Calculated properties

LuZnSn2 (P4/nmm, tetragonal), (100) surface plane, 6.4-Å-thick slab by r2SCAN+SOC -> surface energy γ 0.98 J m-2
In2CuAu3Sn3 (P3m1), (11-20) surface, 9.2 Å film by PET-MAD-S 1.6 (machine-learned potential) -> surface energy γ 0.66 J m-2
AgAlTe2 (Pmn21), (010) surface, 8.8 Å film by SevenNet-0 (machine-learned potential) -> surface energy γ 0.09 J m-2
Y3PdAl5 (P-62m, hexagonal), (10-10) surface plane, 6.0-Å-thick slab by r²SCAN -> surface energy γ 1.53 J m-2